First-principles data

Q: What does r²SCAN give for Sb4Se3 (space group R-3m)?
A: The density of states N(E) averaged over approximately EF ± 0.4 eV is 0.100 states/eV per atom.

Task: estimate the GGA-PBEsol result for NdRh2P2 (space group P4/nmm).
Answer: magnetization M 0.65 μB per atom

Q: What does PBEsol+D3 give for NaMg2InSe4 (space group I-42m)?
A: The calculated minimum direct band gap is 2.003 eV.

Task: estimate the PBEsol+DMFT result for Fe substituting for Si in diamond cubic Si (space group Fd-3m) (1 in 32).
Answer: maximum long-time d-shell magnetic moment in the paramagnetic phase 0.056 μ_B and largest instantaneous d-electron local moment 1.653 μ_B

Task: estimate the N12 result for Mg2CdHgSe4 (space group Cm).
Answer: ΔEf -0.69 eV atom⁻¹

Task: estimate the MACE-MPA-0 (machine-learned potential) result for Cl_O in La3GaO (space group Pm-3m) (1 in 8).
Answer: substitutional energy 4.58 eV

Q: What does r²SCAN give for Au_Cu (next to 6 Pd and 2 Pt) in PtPd5Cu6 (space group C2/m) (1 in 18)?
A: The density of states N(E) averaged over approximately EF ± 0.4 eV is 1.075 states/eV per atom.

Task: estimate the DFT-LDA result for the (010) surface plane of MoCr (space group Cmmm) (10.7 Å film).
Answer: density of states N(E) averaged over approximately EF ± 0.2 eV 0.969 states/eV per atom

Q: What does GGA-PBEsol give for the (100) surface plane of FeIr2Ni (space group I-4m2) (5.5 Å film)?
A: The density of states N(E) averaged over approximately EF ± 0.2 eV is 1.397 states/eV per atom, the spin polarisation near the Fermi level is -7.20 % and the largest on-site spin moment is 2.950 μ_B.

Task: estimate the r²SCAN+rVV10 result for the (11-20) surface plane of CuZnTe2 (space group P3m1) (8.3 Å film).
Answer: density of states N(E) averaged over approximately EF ± 0.2 eV 0.472 states/eV per atom

Q: What does vdW-DF3-opt1 give for a sheet of Ge2PtSe2Te2?
A: The calculated largest energy gap near the Fermi level is 0.682 eV and the calculated ε(lowest unoccupied) − ε(highest occupied) is 0.682 eV.

Q: What does MACE-MPA-0 (machine-learned potential) give for Pb_Pd (13-fold site) in Pd6Sn2Te (space group P-62m) (1 in 18)?
A: The substitutional energy is 1.43 eV.

Task: estimate the HSE result for CaZrO3 (space group I4/mcm).
Answer: a-axis lattice constant 5.657 Å, lattice parameter c 8.221 Å, mass density 4.527 g cm⁻³, average nearest-neighbor distance 2.155 Å and mean Ca–neighbor distance (8 nearest neighbors) 2.659 Å
Experimentally, CaZrO3 (perovskite type, Pnma) has a density of 4.621 g/cm³ (X-ray cell volume).

Task: estimate the r²SCAN+D3(BJ) result for a 2D sheet of UO2F2 (space group R-3m) (1 layer).
Answer: average nearest-neighbor distance 2.021 Å, thickness t measured between outermost atomic centres 3.495 Å and a-axis lattice constant 4.211 Å

Q: What does mBEEF give for SnB2O3F2 (space group P31m) (remark: doubtful: it includes the strain energy of another functional's geometry)?
A: The ΔEf is -2.52 eV atom⁻¹.

Task: estimate the vdW-DF result for a 2D sheet of TiMnSe4 (space group C2/m) (2 layers).
Answer: density of states N(E) averaged over approximately EF ± 0.2 eV 0.335 states/eV per atom, spin polarisation near the Fermi level 17.83 % and largest on-site spin moment 2.935 μ_B